DFT results

At the DFT (PBEsol) level, Cs2SnCl5Br in I4mm shows a conduction-band effective mass of 0.50 mₑ.

According to MN12-SX, Be2Zn3S5 in R3m has a conduction-band effective mass of 0.42 mₑ.

At the r2SCAN meta-GGA level, As2SeO6 in Ccce (remark: doubtful: it relaxed to a cell whose proportions differ from the given one's by over 8%) shows a conduction-band effective mass of 0.67 mₑ.

At the HSE06 hybrid DFT level, CsNaOsO4 in I-4 (+2% uniaxial strain along [001], other dimensions held) shows a conduction-band effective mass of 4.95 mₑ.